{"formula": "PdTb2BaO5(101) slab", "sg": "P4/mbm", "case": "4.3 Å film", "xc": "DFT (PBEsol)", "surface energy per unit area [J/m2]": 1.05}
{"formula": "Mg4Zn4Te3Se5", "sg": "P1", "xc": "DFT (r2SCAN)", "volume per atom [Å³ per atom]": 26.8}
{"formula": "FeMn2CoNi8", "sg": "P-31m", "xc": "DFT (r2SCAN)", "crystallographic density D_x [g/cc]": 8.613, "mean nearest-neighbour distance [Å]": 2.480, "lattice parameter a [Å]": 4.355, "c [Å]": 8.149, "average distance from Co to its 12 nearest neighbors [Å]": 2.519, "average distance from Mn to its 12 nearest neighbors [Å]": 2.524}
{"formula": "Ni2Ti2GeSi(010) slab", "sg": "Pmc21", "case": "14.0 Å film", "xc": "DFT (r2SCAN)", "work function φ [eV]": 3.92}